Computed values

r²SCAN predicts that a Ga atom (bonded to 4 O; 3.40 Å from the defect) at interstitial H (charge -1; as H on metal; nearest metals Ga at 1.7 Å, Zn at 1.7 Å, Ga at 3.0 Å, In at 3.3 Å and Ga at 3.4 Å) in a-InGaZnO4 (remark: such values missed their lab check; a learned potential made the glass; the structure isn't a minimum in HSE06; usually not the lowest form at this charge; the sign means little, as η is near 1) has a ⁷¹Ga NMR quadrupolar coupling parameter C_Q of 16.9 MHz and an electric field gradient asymmetry parameter of 0.95.
transition-state theory on HSE06-D3(BJ)//r²SCAN+rVV10 gives the reaction [C4H7O2]* + Ru(tmm)(CO)3 → [C4H7O2]Ru(tmm)(CO)2* + CO (Ru(tmm)(CO)3 = tricarbonyl(trimethylenemethane)ruthenium) at a full inhibitor layer of butanoic acid (bound by nPrCOOH + OH* → C4H7O2* + H2O; 0.7 per nm²) on methylated amorphous SiO2 (a model of SiOCH), with 2.8 Si-CH3 and 1.4 OH per nm² (1.45 nm² cell, gas at 10 Pa) (remark: not checked against measurements; an unconfirmed saddle; one patch of a glass that a learned potential made; the slab may have a lower form; with estimated vibrations) a log10 of the site-normalised net rate (s⁻¹) at 150 °C, parallel reactions not considered of -17.6, a log10 of the site-normalised net rate (s⁻¹) at 250 °C, parallel reactions not considered of -14.3 and a log10 of the site-normalised net rate (s⁻¹) at 350 °C, parallel reactions not considered of -12.1.
r²SCAN+rVV10 predicts that the reaction HfCp2Cl2 → Hf(C5H5)2Cl* + Cl* (HfCp2Cl2 = dichlorobis(cyclopentadienyl)hafnium) on W native oxide, modeled as a-WO3 with 4.1 OH/nm² (1.46 nm² cell) (remark: one patch of a glass that a learned potential made) has a QTAIM charge of the reacting W atom at the transition state of 3.03 e, a QTAIM charge of the reacting O atom at the transition state of -1.08 e, a QTAIM charge of the reacting Hf atom at the transition state of 2.30 e and a QTAIM charge of the reacting Cl atom at the transition state of -0.64 e.
r²SCAN gives vacancy-assisted diffusion of substitutional phosphorus on nitrogen sites in w-AlN (path: the lowest for long-range travel within one plane, charge +1) (remark: a rival form or path lies close; not checked against measurements) a migration volume ΔV_m = ∂E_m/∂P of 4.7 Å3, a rate of change of the diffusion barrier with equibiaxial tensile strain in the (001) plane of -21 meV/%, a min. dE_m/dε over orientations (uniaxial stress ∥ [100], tensile ε > 0) of -47 meV/% and a highest change in migration barrier per unit tensile strain over all orientations, uniaxial stress along [100] of 53 meV/%.
ωB97M-V/C-PCM//B3LYP-D4 with no outer waters and a literature proton hydration energy predicts that the aqueous equilibrium [Cd(C3H4N2)(H2O)5]²⁺ ⇌ [Cd(C3H4N2)(OH)(H2O)4]⁺ + H⁺ (ligand, in any protonation state: imidazole) (remark: the same calculation in ωB97M-V/SMD missed its lab check) has an acid dissociation constant (pKa) at 25 °C of 9.2.
transition-state theory on rev-vdW-DF2//r²SCAN+rVV10 predicts that (cyclopentadienyl)tris(dimethylamido)hafnium adsorbed on a full inhibitor layer of diethyl sulfide (bound by Et2S → C2H5S* + C2H5*; 2.5 per nm²), less one molecule per cell, on bare Ru(0001) (1.57 nm² cell) (remark: not checked against measurements; with estimated vibrations) has an Arrhenius activation energy of molecular desorption at 250 °C of 1.58 eV, a log10(k_des/s⁻¹) for molecular desorption at 150 °C of 5.0, a log10(k_des/s⁻¹) for molecular desorption at 250 °C of 8.6 and a log10(k_des/s⁻¹) for molecular desorption at 350 °C of 11.0.
HSE06 on r²SCAN+rVV10 geometries gives yttrium and niobium co-doped tetragonal-phase HfO2 (P42/nmc), at 3.12% and 3.12% of cation sites, respectively (stress-free, one quasi-random Hf30YNbO64 cell) (remark: not checked against measurements) a HOMO offset relative to the polar orthorhombic Pca2_1 phase, with levels aligned at the anions of -0.15 eV and a CBM relative to the polar Pca21 phase's CBM, anion-aligned of 0.18 eV.
r²SCAN-D4//ωB97X-D3(BJ) gives gaseous CoI(CO)2 (name: dicarbonyliodocobalt) (remark: not checked against measurements) an EA_adiab of 2.29 eV.
one-shot HSE06 on r²SCAN+rVV10 orbitals and geometries predicts that a free-standing (101) film of 8 cation layers cut from polar orthorhombic (Pca21) HfO2 (polar axis c, 1×2 cell, with 1 × (F⁻ added on the positive face and O replaced by F on the negative face) per 73 Å² cell) (remark: not checked against measurements; the k-mesh can miss a band edge) has an IE (positive polar face) of 6.34 eV, an ionization potential of the negatively polarized surface of 7.82 eV, an electron affinity (positive polarization face) of 2.13 eV, a P− surface electron affinity of 3.61 eV and a computed E_gap (counting any surface states) of 4.21 eV.
rev-vdW-DF2 gives Ti_2 on Si(100)-(2×1) fully terminated by H at one H per dimer atom (lowest form found, including any reaction with the surface) (remark: the same calculation in r2SCAN+rVV10 missed its lab check; an atom lies within the surface; includes the cost of raising sunken adatoms to the surface; it reacts with the surface, and a lower structure may well be missing) an island binding energy per atom with respect to well-separated adatoms (> 0 if bound) of 0.75 eV.
HSE06 + one-dimensional multiphonon theory gives the Re(Zr) defect in monoclinic ZrO2 (net spin 0 μB at charge +3 and 1 μB at charge +2) (remark: the host also self-traps holes; the repulsion is overstated; such values missed their lab check badly, and real capture can be far faster) a σ_p (direct multiphonon, 300 K, q = +2) of 4.6e-23 cm², a σ_p (direct multiphonon, 150 K, q = +2) of 1.3e-24 cm², a σ_p (direct multiphonon, 450 K, q = +2) of 3e-22 cm², a hole capture coefficient C_p at 300 K by direct multiphonon capture, initial charge state +2 of 3e-16 cm³/s and an E_a(σ_p) near 300 K, q = +2 before capture of 0.13 eV.
rev-vdW-DF2 predicts that decomposition of adsorbed CHNH2 to adsorbed NH2 and adsorbed CH on N/Ti-terminated TiN(100) (remark: this method missed its lab check) has a forward activation barrier from the adsorbed reactant of 0.97 eV.
ωB97M-V//r²SCAN+rVV10 predicts that SiH3(NEt2) adsorbed on fluorinated α-Al2O3(0001), with 15.3 bridging F per nm² (coverage 0.73 per nm², intact) (remark: not checked against measurements) has a binding energy to the surface (negative if bound) of -0.49 eV.
r²SCAN predicts that an additional O atom in a-Ru37Ta37N26 (mean over cells, without zero-point energy) (remark: not checked against measurements; an unconverged hop may be higher; for H in metallic glasses such barriers are mostly above the measured ones; a learned potential made the glass) has a per-atom activation energy of the permeation coefficient with spin-triplet O2 gas as the reference of -0.97 eV and an activation energy for diffusion of 2.46 eV.
r²SCAN+rVV10 on rescaled rev-vdW-DF2 geometries gives outward B diffusion at Si-terminated C54 TiSi2(111) (axes a < b < c, 1.5 B atoms/nm², from its most stable site 2.15 to 4.3 Å deep to that up to 2.15 Å deep) (remark: not checked against measurements; the clean surface is partly reconstructed) an E_a (overall, without ZPE) of 1.14 eV.
HSE06 on r²SCAN geometries predicts that an O atom (bonded to 1 In, 1 Ga and 1 Zn; 3.32 Å from the defect) at an O vacancy holding one H (charge +1; as H on metal; the missing O was bonded to 3 In; nearest metals In at 2.0 Å, In at 2.3 Å, In at 2.5 Å, Zn at 3.6 Å and In at 3.7 Å) in amorphous InGaZnO_x (In/Ga/Zn molar ratio 3/1/2) (remark: such values missed their lab check; a learned potential made the glass) has a ¹⁷O NMR quadrupolar coupling parameter C_Q of -5.19 MHz.
PBEsol ΔSCF on r²SCAN+rVV10 geometries predicts that a Ru atom (bonded to 4 C, and to 4 Mo of the surface) of intact adsorbed RuCp2 on clean Mo(110) (coverage 0.89 per nm²) (remark: not checked against measurements; partly dissociated, with a bond stretched by over 18%; less sure for a transition metal in a compound) has a core-level Ru 3d5/2 binding-energy shift (relative to Ru bonded to 10 C in gaseous RuCp2, after adding the adsorbate-free surface's work function) of -1.48 eV.
harmonic transition-state theory on RPBE//rev-vdW-DF2 gives CHCHCHCC* → CHCHCC* + CH* on Cu(111) a lg(k_fwd/s⁻¹) at 200 °C of -6.5, a lg(k_fwd/s⁻¹) at 300 °C of -3.2, a lg(k_fwd/s⁻¹) at 400 °C of -0.8 and a log10 of the reverse rate constant in s⁻¹ at 300 °C, per site at unit coverages of 9.8.
HSE predicts that a Ge dangling bond back-bonded to three Si atoms near the SiO2/relaxed Si0.75Ge0.25(001) interface (0.6 Å into the Si0.75Ge0.25 from interface 2) (remark: one site in one model) has a net spin magnetic moment in charge state -1 of 0.00 μB, a nearest-neighbor distance of the Ge atom, to Si, charge state -1 of 2.38 Å and an IAO charge on the germanium atom (q = -1) of -0.33 e.
r²SCAN (VASP) gives As_Si at the (4,1) SF on (0001) in SiC (P6_3mc, hexagonal) (4H polytype, Zhdanov numbers counted towards the Si face, charge +1) (remark: not checked against measurements; uncertain by about 0.005 eV from the potential step across the fault) an energy change on moving the guest from a bulk cubic site on its lower-energy side of the polar fault to the site nearest the fault plane (negative if bound) of 0.089 eV and an energy change on moving the guest from a bulk cubic site on its lower-energy side of the polar fault to the lowest-energy site near the fault (negative if bound) of -0.004 eV.
LC-ωPBE-D3(BJ)/SMD//B3LYP-D4 predicts that the aqueous cleavage of the Ga-N bond of Ga(OH)2(H2O)-NHGa(OH)2(H2O) (a cluster model of GaN) by acid hydrolysis with H3O⁺ (3 further explicit waters, etchant at 1 mol/L, hydrolysis) (remark: this method missed its lab check; includes the metal's uptake of water; the metal may hold too few waters; forms with a further bridge, which can be much lower, were left out) has a ΔG(separated reactants → reactant complex) at 25 °C of -19.7 kJ mol⁻¹, a Gibbs free energy of activation for Ga–N bond cleavage at 25 °C relative to the separated reactants of 46.5 kJ mol⁻¹ and a G_rel of the product complex (25 °C, reference: infinitely separated reactants) of -44.4 kJ mol⁻¹.
HSE06-D3(BJ)//r²SCAN+rVV10 predicts that the reaction Y(hfac)* + 2 F* → Y vacancy + YF2(hfac)(g) at a top Y atom (originally bonded to 8 F) on (010) facet of YF3 (1.66 nm² cell) (remark: not checked against measurements) has a desorption energy (E_des) of the etch product of 5.36 eV.